Computed values

antipolar orthorhombic Pbca HfO2 with cation fractions of 6.25% barium and 12.5% niobium (fully relaxed Hf26Nb4Ba2O64 supercell, one special quasi-random structure) was studied in r2SCAN+rVV10, where its Bader charge of Nb (average) equals 2.86 e, its Bader charge of Hf (average) equals 2.73 e, its Bader charge of Ba (average) equals 1.53 e and its Bader charge of O (average) equals -1.33 e.